Calculated properties

| Formula | Symmetry | Case | Functional | Remark | Result |
|---|---|---|---|---|---|
| the reaction CH2CHCHO* → CHCHCHO* + H* on Cu(111) | - | - | rev-vdW-DF2 | - | carbon-hydrogen distance in the activated complex (bond being broken) 1.67 angstrom; magnitude of the imaginary frequency at the transition state in the rigid-slab approximation 992 cm⁻¹; net adsorbate charge at the transition state from Bader analysis -0.74 e; ΔZPE‡ (forward) -0.17 eV |
| pair of neutral Fe and Ge atoms in vacuum | - | putative electronic ground state | scalar-relativistic r2SCAN | - | energy of the highest occupied orbital at an internuclear distance of 0.25 Å -5.09 eV; energy of the highest occupied orbital at an internuclear distance of 0.3 Å -4.43 eV; energy of the highest occupied orbital at an internuclear distance of 0.35 Å -4.82 eV; energy of the highest occupied orbital at an internuclear distance of 0.4 Å -5.71 eV; energy of the highest occupied orbital at an internuclear distance of 0.45 Å -5.79 eV; energy of the highest occupied orbital at an internuclear distance of 0.5 Å -5.76 eV |
| Mn_5 on the (101) face of α-cristobalite SiO2, single silanol number 4.9 OH/nm² | - | lowest in energy among the heaped or upright isomers | r2SCAN+rVV10 | its magnetic state differs between methods | minimum intra-cluster Mn-Mn bond length 2.61 angstrom; min. distance to a surface oxygen atom 2.22 angstrom; Q_Bader of the cluster 0.25 e; Hirshfeld-partitioned net spin moment on the supported cluster 22.9 Bohr magnetons; cluster–support adhesion energy, E_adh (gas-phase cluster fixed in the adsorbed geometry as reference, positive for binding) 1.45 eV |
| monoclinic yttrium aluminum nitride (YAl3N4) | Cm, no. 8 | Cu at an interstitial site (Cu(i)), chemically ordered alloy | DD-RSH-CAM | this charge state isn't settled | shortest Cu–N separation, defect charge +3 1.89 angstrom; shortest Cu–N separation, defect charge +1 1.84 angstrom; shortest Cu–N separation, defect charge -1 2.21 angstrom |
| first transition state in the aqueous cleavage of the Si-O bond of Si(OH)-O at a corner of the cage Si4O6, whose other corners bear H (a cluster model of SiO2) by F⁻ | - | 3 further explicit waters, etchant at 1 mol/L, associative path; at this point: Si-F forms | B3LYP-D4/C-PCM | - | Si–O(leaving group) distance 1.660 angstrom; magnitude of the unstable-mode frequency 157 cm⁻¹; interatomic distance r(Si-F) for the developing bond 2.416 angstrom; angle between the forming bond and the leaving-group bond 81 degrees |
| w-AlP with a 180° domain wall on (31-40) | - | IDB* wall with one kink per 3.5 unit cells, moving by kink propagation, -3% biaxial strain in the basal plane | r2SCAN+rVV10 | not checked against measurements | σ_DW 290 mJ/m²; ΔE‡ for a one-step displacement of the whole domain wall, per wall area 143.1 mJ/m²; ΔP (across the wall) 198.1 μC/cm² |
| decomposition of chemisorbed or physisorbed CH2C to surface-bound CHC and H on Ni/Si-terminated NiSi(111) | - | - | optB88-vdW//rev-vdW-DF2 | the same calculation in rev-vdW-DF2 missed its lab check | intrinsic activation energy of the surface step, from the adsorbed reactant 1.59 eV |
| 2H-MoTe2 | P63/mmc, no. 194 | C at an interstitial site (C(i)) | r2SCAN+rVV10 | - | Bader charge on C for defect charge state q = +2 -0.98 e; Bader charge on C for defect charge state q = +1 -0.94 e; Bader charge on C for defect charge state q = 0 -0.91 e |
| gallium nitride (GaN) | - | Mn dopant on a Ga site (MnGa), charge +2, spin 1, about C3v symmetry, nucleus: Ga with 4 N at 1.94 to 1.97 Å, 6.08 Å from the atom with the most spin, mean of 6 alike | HSE06 hybrid DFT | the isotropic part lacks core polarization | ⁶⁹Ga isotropic hyperfine coupling 1.41 MHz; axial hyperfine coupling constant b of ⁶⁹Ga (with A∥ = a + 2b) 0.07 MHz |
| low-density a-InGaZnO4 (ρ = 5.24 g/cm³) | - | O atom (bonded to 2 Ga and 1 Zn; 2.80 Å from the defect) at an O vacancy (charge +2; the missing O was bonded to 2 In and 1 Zn; nearest metals In at 2.0 Å, In at 2.1 Å, Zn at 2.3 Å, Ga at 3.1 Å and Zn at 3.2 Å) | HSE06 on r2SCAN geometries | such values missed their lab check; a learned potential made the glass; includes a lasting rearrangement of the glass; the sign means little, as η is near 1 | C_Q (e²qQ/h) of ¹⁷O -3.09 MHz |
| gaseous 1,3-butadiene | - | C atom (bonded to H and 2 C; one of 2 alike), free molecule | PBEsol ΔSCF on r2SCAN+rVV10 geometries | - | carbon 1s ionisation energy referred to the vacuum level and calibrated against one measured line 290.89 eV; C 1s CLS relative to C coordinated to 4 H in an isolated CH4 molecule 0.05 eV |
| SiCl adlayer on the Si-terminated PtSi(011) surface (axes b < a < c) | - | cell cross-section 1.58 nm^2 | optB88-vdW//rev-vdW-DF2 | not checked against measurements; the surface itself rearranges; at best metastable in rev-vdW-DF2 | integral formation energy per adsorbate at 10.1 nm⁻² coverage, vs. SiH4(g), HCl(g) and H2(g) -0.99 eV |
| gas-phase conversion of WF6 to W(SiHCl2)F5 via silylation by SiH2Cl2 with release of HF | - | - | ωB97X-D3(BJ) | - | newly formed W–Si bond distance in product 1 2.55 angstrom; first-product Mayer bond order for the newly created W–Si bond 0.86; Hirshfeld partial charge on the W atom of the first product 0.82 e; length of the newly formed H–F bond in the second product 0.93 angstrom; Mayer bond index for the H-F bond formed in the second product 0.97 |
| gaseous bis(tert-butyl)tellurium (Te(tBu)2) | - | C atom (bonded to 3 H and C; one of 6 alike), free molecule | r2SCAN on r2SCAN+rVV10 geometries | - | ground-state QTAIM charge of C 0.04 e; Bader charge of C with the core hole (hole charge included) -1.09 e; initial-state C 1s CLS range over like atoms (max − min) 0.10 eV |
| amorphous HfO2 with 6.7×10¹⁴ OH/cm² | - | reaction O-H* + HfI4 → O-HfI3* + HI, supercell area 1.19 nm², p_gas = 10 Pa | transition-state theory on r2SCAN+rVV10 | not checked against measurements; one patch of a glass that a learned potential made; with estimated vibrations | Arrhenius activation energy for desorption of the gaseous product at 250 °C 0.52 eV; lg(A/s⁻¹), desorption of the gaseous product, T = 250 °C 15.5; log10 k_des (k_des in s⁻¹) for the gaseous product at 250 °C 10.5 |
| wet-chemical oxidation of the Ge-Ge bond in a Ge(OH)3-GeH3 cluster representing germanium by aqueous HO2⁻ | - | explicit solvation by 3 extra waters, 1 molar etchant, oxidation in more than one elementary step | ωB97M-V/SMD//B3LYP-D4 | this method missed its lab check; probably too high, as this functional overestimates saddles with a long O-O bond; ωB97M-V's barriers for Ge and SiGe are far above those from measured etch rates | gas-phase electronic contribution to ΔG‡ at 25 °C -101.5 kJ/mol; continuum solvation contribution to the Gibbs energy of activation at 25 °C 111.3 kJ/mol; zero-point correction to the Gibbs free energy barrier at 25 °C 8.4 kJ/mol; thermal contribution to the activation enthalpy (excluding zero-point energy) at 25 °C -1.8 kJ/mol; activation entropy term −TΔS‡ at 25 °C 58.1 kJ/mol |